Computed values

Sr2Ag3Au (Fmmm); r²SCAN; distance between nearest silver atoms: 2.73 Å; nearest-neighbour Ag–Au distance: 2.76 Å; nearest-neighbour Sr–Au distance: 3.39 Å
NdSm3Cu2O8 (P4mm); HSE (remark: 4f levels left out); calculated Eg: 2.36 eV
C8H24N4O20P4 (P-1); HSE; calculated lowest direct bandgap: 7.03 eV; calculated Eg^SOC: 7.01 eV
C15H18F2O4 (P21); r2SCAN+rVV10; F 2p electron count per atom (filled states): 5.3; centroid of the occupied F 2p PDOS (E_VBM = 0): -5.44 eV